{"compound": "Ru", "space_group": "P63/mmc", "system": "Ti-Cl pair (Ti on Ru's site and Cl off-centre on a vacant Ru site), 96-site supercell, 2.29 Å apart, on lattice sites 2.71 Å apart, sharing 4 host neighbours, Cl beside 6 Ru", "method": "PBEsol on rescaled r2SCAN geometries", "remark": "the same calculation in r2SCAN missed its lab check on indium's pairs in Cu and Ag; may include binding to the vacancy beside Cl", "binding energy (positive if they attract) [eV]": 0.282}
{"compound": "Mo", "space_group": "Im-3m", "system": "Ru-S pair (Ru on Mo's site and S on Mo's site), 108-site supercell, 3.00 Å apart, on lattice sites 2.73 Å apart, sharing no host neighbours", "method": "PBEsol on rescaled r2SCAN geometries", "remark": "the same calculation in r2SCAN missed its lab check on indium's pairs in Cu and Ag", "binding energy (positive if they attract) [eV]": 0.326}